Crystal; Symmetry; Case; Functional; Remark; Result
Ag4TiS4; I-42m; -; r2SCAN meta-GGA; signs depend on the cell's orientation; second harmonic generation (SHG) coefficient d14 50.4 pm/V
Ag2ZnF4; Pbam; -; r2SCAN meta-GGA; -; calculated E_gap 1.27 eV
Na2ZnB6O11; C2/c; -; r2SCAN meta-GGA; -; "conduction-band Fröhlich electron–phonon coupling constant 3.78; binding energy of the electron polaron 200 meV; e⁻ polaron eff. mass 1.5 m0; Fröhlich α (holes) 18.0; averaged LO-phonon energy E_LO 50 meV"
ordered In0.5Al0.5Sb; P-4m2; hole-type charge carriers; HSE06 + SOC; -; "thermoelectric power (TEP) at 900 K with doping of 1e+18 per cubic centimetre 566 μV K⁻¹; thermoelectric power (TEP) at 900 K with doping of 1e+19 per cubic centimetre 377 μV K⁻¹; thermoelectric power (TEP) at 900 K with doping of 1e+20 per cubic centimetre 199 μV K⁻¹; thermoelectric power (TEP) at 900 K with doping of 1e+21 per cubic centimetre 78 μV K⁻¹"
Ce2CdO2Se2; P4_2/nmc; -; r2SCAN+U; without LO-TO splitting; highest optical phonon frequency at Γ 532 cm-1
ZnIn2SnO6; R3; T = 600 K; r2SCAN meta-GGA; -; "cutoff frequency for 50% of the phonon heat transport in 100 nm grains 70 cm-1; cutoff frequency for 90% of the phonon heat transport in 100 nm grains 188 cm-1"
NiTe2; Pa-3; -; r2SCAN meta-GGA; -; "per-axis rms displacement of Ni atoms from equilibrium at 298 K 0.091 Å; per-axis rms displacement of Te atoms from equilibrium at 298 K 0.083 Å"
CsMgPO4; P21/c; -; HSE06 hybrid DFT; -; "electronic dielectric constant 2.35; refractive index 1.53; Δn 0.003; electronic zero-frequency reflectivity R(0) 0.044; electronic contribution to the polarizability 8.85 Å³ per formula unit"